Simulation summary

## triclinic NiMn3Ba4As4N2 (P1, No. 1)
DFT-r2SCAN results
remark: doubtful
density: 5.720 g cm⁻³
mean distance to the closest neighbouring atom: 2.343 angstrom
a-axis length: 6.381 angstrom
lattice parameter b: 6.908 angstrom
c-axis length: 8.407 angstrom
average distance between each Ni atom and its closest neighbour: 1.827 angstrom

## monoclinic Ti3HfMg2O10 (Cm, No. 8)
DFT-r2SCAN results
density: 4.665 g cm⁻³
mean distance to the closest neighbouring atom: 1.917 angstrom
a-axis length: 9.865 angstrom
lattice parameter b: 3.802 angstrom
c-axis length: 10.07 angstrom
∠(a, c) of the conventional cell: 90.89 deg

## orthorhombic Rh5RuMoTa (Amm2, No. 38)
DFT-r2SCAN results
density: 13.05 g cm⁻³
mean distance to the closest neighbouring atom: 2.690 angstrom
a-axis length: 4.372 angstrom
lattice parameter b: 5.464 angstrom
c-axis length: 9.509 angstrom
Rh–neighbour distance averaged over the 12 closest atoms: 2.718 angstrom

## CaSnSeS (I-4m2)
DFT-r2SCAN results
density: 4.407 g cm⁻³
mean distance to the closest neighbouring atom: 2.885 angstrom
a-axis length: 5.883 angstrom
c-axis length: 11.75 angstrom
S–neighbour distance averaged over the 6 closest atoms: 2.917 angstrom
Se–neighbour distance averaged over the 6 closest atoms: 2.965 angstrom

## monoclinic ZrCu2TeS2 (C2/m, No. 12)
DFT-r2SCAN results
density: 5.372 g cm⁻³
mean distance to the closest neighbouring atom: 2.326 angstrom
a-axis length: 19.44 angstrom
lattice parameter b: 3.856 angstrom
c-axis length: 6.879 angstrom
∠(a, c) of the conventional cell: 100.5 deg

## orthorhombic Pd2FeS2 (Ibam, No. 72)
DFT-PBEsol results
density: 8.038 g cm⁻³
mean distance to the closest neighbouring atom: 2.233 angstrom
a-axis length: 5.633 angstrom
lattice parameter b: 9.918 angstrom
c-axis length: 4.923 angstrom
S–neighbour distance averaged over the 7 closest atoms: 2.465 angstrom

## Pb3Si3C4Ge2 (Cm)
DFT-r2SCAN results
density: 7.039 g cm⁻³
mean distance to the closest neighbouring atom: 2.076 angstrom
a-axis length: 6.432 angstrom
lattice parameter b: 10.19 angstrom
c-axis length: 6.688 angstrom
∠(a, c) of the conventional cell: 104.5 deg

## monoclinic GaAgSeS (Pc, No. 7)
DFT-HSE06 results
density: 5.106 g cm⁻³
mean distance to the closest neighbouring atom: 2.389 angstrom
a-axis length: 6.647 angstrom
lattice parameter b: 6.847 angstrom
c-axis length: 10.53 angstrom
∠(a, c) of the conventional cell: 128.4 deg

## tetragonal PdPt3Ni4Ge2Ti2 (I4mm, No. 107)
DFT-r2SCAN results
density: 11.55 g cm⁻³
mean distance to the closest neighbouring atom: 2.450 angstrom
a-axis length: 5.171 angstrom
c-axis length: 12.56 angstrom
Pd–neighbour distance averaged over the 13 closest atoms: 2.868 angstrom
Pt–neighbour distance averaged over the 13 closest atoms: 2.876 angstrom

## tetragonal In2CuAgTe4 (I-42m, No. 121)
DFT-r2SCAN results
density: 5.897 g cm⁻³
mean distance to the closest neighbouring atom: 2.667 angstrom
a-axis length: 6.368 angstrom
c-axis length: 12.66 angstrom
In–neighbour distance averaged over the 4 closest atoms: 2.831 angstrom

## tetragonal ZnAg2Cu4Ni (P4/mmm, No. 123)
DFT-r2SCAN results
density: 9.441 g cm⁻³
mean distance to the closest neighbouring atom: 2.612 angstrom
a-axis length: 5.321 angstrom
c-axis length: 3.690 angstrom
Cu–neighbour distance averaged over the 12 closest atoms: 2.644 angstrom
Ag–neighbour distance averaged over the 12 closest atoms: 2.644 angstrom

## Sr10TeSSe8 (Cmmm)
DFT-HSE06 results
density: 4.439 g cm⁻³
mean distance to the closest neighbouring atom: 3.112 angstrom
a-axis length: 6.300 angstrom
lattice parameter b: 31.43 angstrom
c-axis length: 6.300 angstrom
S–neighbour distance averaged over the 6 closest atoms: 3.119 angstrom

## monoclinic Mo2VTaS6Se2 (Pm, No. 6)
r2SCAN+D3(BJ) results
density: 5.700 g cm⁻³
mean distance to the closest neighbouring atom: 2.423 angstrom
a-axis length: 5.629 angstrom
lattice parameter b: 3.254 angstrom
c-axis length: 12.45 angstrom
∠(a, c) of the conventional cell: 98.64 deg

## Ag2InAsSe4 (Aem2)
DFT-HSE06 results
density: 5.400 g cm⁻³
mean distance to the closest neighbouring atom: 2.526 angstrom
a-axis length: 8.354 angstrom
lattice parameter b: 8.186 angstrom
c-axis length: 12.97 angstrom
As–neighbour distance averaged over the 4 closest atoms: 2.604 angstrom

## hexagonal InPtTi (P-62m, No. 189)
DFT-r2SCAN results
density: 11.24 g cm⁻³
mean distance to the closest neighbouring atom: 2.749 angstrom
a-axis length: 7.562 angstrom
c-axis length: 3.201 angstrom
Pt–neighbour distance averaged over the 11 closest atoms: 2.864 angstrom

## LaScAl2O6 (P4/mmm)
DFT-r2SCAN results
density: 5.474 g cm⁻³
mean distance to the closest neighbouring atom: 1.998 angstrom
La–neighbour distance averaged over the 12 closest atoms: 2.642 angstrom
Sc–neighbour distance averaged over the 12 closest atoms: 2.590 angstrom

## monoclinic HgZn3S2Se2 (C2, No. 5)
DFT-PBEsol results
density: 5.789 g cm⁻³
mean distance to the closest neighbouring atom: 2.382 angstrom
a-axis length: 12.51 angstrom
lattice parameter b: 5.626 angstrom
c-axis length: 5.630 angstrom
∠(a, c) of the conventional cell: 116.4 deg

## Ag2Zn2AlGaSe6 (P1)
DFT-HSE06 results
density: 5.202 g cm⁻³
mean distance to the closest neighbouring atom: 2.441 angstrom
a-axis length: 7.096 angstrom
lattice parameter b: 7.100 angstrom
c-axis length: 7.177 angstrom
Ga–neighbour distance averaged over the 4 closest atoms: 2.438 angstrom

## tetragonal Na2BeSiSe4 (I-4, No. 82)
DFT-PBEsol results
density: 3.592 g cm⁻³
mean distance to the closest neighbouring atom: 2.403 angstrom
a-axis length: 6.527 angstrom
c-axis length: 8.660 angstrom
Na–neighbour distance averaged over the 4 closest atoms: 2.904 angstrom

## LaBiO2Te (P21/m)
DFT-HSE06 results
density: 7.290 g cm⁻³
mean distance to the closest neighbouring atom: 2.488 angstrom
a-axis length: 7.251 angstrom
lattice parameter b: 4.153 angstrom
c-axis length: 8.066 angstrom
∠(a, c) of the conventional cell: 107.9 deg

## ZrSSe (Pnma)
DFT-PBEsol results
density: 6.040 g cm⁻³
mean distance to the closest neighbouring atom: 2.700 angstrom
a-axis length: 7.090 angstrom
lattice parameter b: 3.828 angstrom
c-axis length: 8.196 angstrom
Zr–neighbour distance averaged over the 9 closest atoms: 2.783 angstrom

## orthorhombic VLaBaO4 (Cmcm, No. 63)
DFT-r2SCAN results
density: 6.507 g cm⁻³
mean distance to the closest neighbouring atom: 2.164 angstrom
a-axis length: 5.534 angstrom
lattice parameter b: 12.98 angstrom
c-axis length: 5.559 angstrom
Ba–neighbour distance averaged over the 9 closest atoms: 2.747 angstrom

## cubic RuCo3Cr12 (Fm-3, No. 202)
DFT-r2SCAN results
density: 8.254 g cm⁻³
mean distance to the closest neighbouring atom: 2.268 angstrom
a-axis length: 8.986 angstrom
Ru–neighbour distance averaged over the 12 closest atoms: 2.557 angstrom
Co–neighbour distance averaged over the 12 closest atoms: 2.497 angstrom

## orthorhombic PtPdY2As2 (Pmc21, No. 26)
DFT-r2SCAN results
density: 8.658 g cm⁻³
mean distance to the closest neighbouring atom: 2.666 angstrom
a-axis length: 4.291 angstrom
lattice parameter b: 7.402 angstrom
c-axis length: 7.598 angstrom
Pt–neighbour distance averaged over the 3 closest atoms: 2.489 angstrom